Computed values

DFT (r2SCAN) gives LaCe<sub>2</sub>Rh<sub>2</sub>Pd<sub>2</sub>Si<sub>4</sub> in Immm a mean Bader charge (La) of 1.54 e, a mean Bader charge (Ce) of 1.59 e, a mean Bader charge (Rh) of -0.99 e, a mean Bader charge (Pd) of -1.11 e and a mean Bader charge (Si) of -0.13 e.
DFT (r2SCAN) gives CaPdAsO<sub>6</sub> in P312 a log moment slope with log volume of 0.05 and a hydrostatic bulk modulus of 108 GPa.